Calculated properties

[Meep, on r²SCAN with the gap of HSE06] YMoN3 (C2/c): efficiency of one zone of a flat lens at a wavelength of 633 nm = 79 %
[r²SCAN+U] triclinic NiO₆V₂ (P1̄) (remark: without scattering by spins): BTE-calculated LTC along the a axis at 300 K using r2SCAN+U = 6.22 W/m-K, lattice thermal conductivity along the b axis at 300 K (BTE, r2SCAN+U) = 5.45 W/m-K, r²SCAN+U Boltzmann transport lattice thermal conductivity κ_lat along [001] at 300 K = 5.91 W/m-K, r2SCAN+U Boltzmann-transport lattice thermal conductivity κl along the highest-κ direction at 300 K = 6.81 W/m-K, average lattice thermal conductivity of the isotopically pure crystal at 300 K (BTE, r2SCAN+U) = 5.81 W/m-K